compound & space group & method & compression modulus [GPa] \\
\hline
Ag3ScAl2O6 & C2/m & MACE-MPA-0+D3(BJ) (machine-learned potential) & 151 \\
hexagonal Sn$_3$Rh$_2$ & P6$_3$/mmc & PET-MAD-S 1.6 (machine-learned potential) & 111 \\
Sr4Ru2CoNiSi4 & I-42m & r2SCAN meta-GGA & 39 \\
monoclinic WNb$_2$HfC$_4$ & Cm & r2SCAN meta-GGA & 311 \\
hexagonal Ir$_3$Ti$_2$Zr$_3$ & P6$_3$/mcm & MACE-MPA-0 (machine-learned potential) & 144 \\
HfNb4C3 & P63/mmc & PET-MAD-S 1.6 (machine-learned potential) & 187 \\
monoclinic AlSe & Cm & rev-vdW-DF2 & 30 \\
monoclinic LaCaSrBaTe$_4$ & P2/m & HSE06 hybrid DFT & 40 \\
monoclinic Bi$_3$ScO$_6$ & P2$_1$/c & DFT (PBEsol) & 129 \\
orthorhombic AlZr$_4$N$_2$ & Cmcm & HSE06 hybrid DFT & 172 \\
monoclinic Bi$_2$Te$_2$O & C2/m & SevenNet-l3i5+D3(BJ) (machine-learned potential) & 46 \\
tetragonal Al$_2$CO & I-42d & SevenNet-l3i5+D3(BJ) (machine-learned potential) & 178 \\